Calculated properties

formula & symmetry & method & atomic volume [Å³/atom] \\
\hline
Ag$_{4}$ZnAl$_{2}$ & R$\bar{3}$m, No. 166 & r²SCAN & 17 \\
LaRhPdGa$_{2}$ & I$\bar{4}$m2, No. 119 & r²SCAN & 19 \\
CuTeSe$_{2}$ & Cm, No. 8 & r2SCAN+rVV10 & 25 \\
La$_{8}$Co$_{2}$C & C2/m, No. 12 & r²SCAN & 30 \\
monoclinic Fe3ZnB2 & C2/m & r²SCAN & 10 \\
BOS & P1 & r2SCAN+rVV10 & 15 \\
HfMn$_{2}$Si$_{2}$ & I4/mmm, No. 139 & r²SCAN & 14 \\
Zr2RhSi & Pmc21 & r²SCAN & 18 \\
Cu$_{5}$InGe & P4/mmm, No. 123 & r²SCAN & 14 \\
CaN2 & C2/c & r²SCAN & 13 \\
La$_{6}$Ag$_{3}$Al & P2$_{1}$/m, No. 11 & r²SCAN & 30 \\
RbBa$_{4}$Sb$_{3}$O & I4/mcm, No. 140 & r2SCAN+rVV10 & 37 \\